PBE+D3 predicts that a two-dimensional structure of Sn2GeSe6 in C2/m, #12 (thickness of 2 layers) has a VBM depth below vacuum of 5.77 eV.

optB88-vdW predicts that a two-dimensional structure of InSbTe3 in R3m, #160 (thickness of 2 layers) (remark: doubtful) has a VBM depth below vacuum of 4.71 eV.

r2SCAN predicts that wolframite NbInO4 (001) (film thickness 5.1 Å) has a VBM depth below vacuum of 7.20 eV.

LDA gives β-Ga2O3 (100) in C2/m, #12 (film thickness 11.8 Å) a VBM depth below vacuum of 7.31 eV.

In the lab, AlN (P63mc) shows an ionisation energy of 9.5 eV (air-exposed epitaxial film, unchanged after sputter and anneal, synchrotron ARUPS). PBEsol gives AlN (110) in Fm-3m, #225 (film thickness 11.5 Å) a VBM depth below vacuum of 4.59 eV.

PBE gives the (11-20) surface of SnSiGe2 in R3m (4.1 Å film, hydrogen-capped) a VBM depth below vacuum of 4.88 eV.

WC gives LuYLa2O6 (11-20) in P3m1, #156 (film thickness 3.8 Å) a VBM depth below vacuum of 4.15 eV.

PBEsol predicts that SnSi4C3Ge2 (11-20) in P3m1, #156 (film thickness 3.5 Å) has a VBM depth below vacuum of 4.93 eV.